DFT results

| formula | space group | functional | specific heat (300 K) [kJ/(kg K)] |
|---|---|---|---|
| ordered Mg0.125Zn0.875O | Cm | r2SCAN | 0.521 |